According to r2SCAN on r2SCAN+rVV10 geometries, a surface Al atom (bonded to 3 O, and to Cl of the adsorbate; 0.2 Å below the adsorbate-free surface's top heavy atom) beside reacted SiCl4 (split into Cl2Si (on O) and 2 × Cl (on Al)) on bare non-crystalline Al2O3 (surface coverage 0.90 nm⁻²) (remark: one small patch, and a learned potential made the glass; other products may be lower) has a ground-state partial charge on Al from Bader analysis of 2.46 e and a Bader atomic charge q(Al) in the core-hole final state, hole charge counted of 2.85 e.